Calculated properties

r2SCAN run on ScTiC2 [P6_3/mmc] finished: reflectance (450 nm) = 32 %, reflectance (550 nm) = 41 %, reflectance (633 nm) = 44 %, reflectance (650 nm) = 43 %
r2SCAN run on Y2IrGe2 [P4/mbm] finished: reflectance (450 nm) = 45 %, reflectance (550 nm) = 44 %, reflectance (633 nm) = 43 %, reflectance (650 nm) = 43 %
r2SCAN run on Mo2Ni [I4/mmm] finished: reflectance (450 nm) = 61 %, reflectance (550 nm) = 62 %, reflectance (633 nm) = 65 %, reflectance (650 nm) = 65 %
r2SCAN run on YPtZn [Cmcm] finished: reflectance (450 nm) = 40 %, reflectance (550 nm) = 53 %, reflectance (633 nm) = 59 %, reflectance (650 nm) = 59 %